Simulation summary

We ran VASP (PBEsol, Makov-Payne) on three-coordinate oxygen vacancy neighboring titanium and strontium in HfO2 at a relative chemical potential Δμ(O) of −2 eV and found that its correlation energy U is 0.548 eV and its binding energy is 2.67 eV.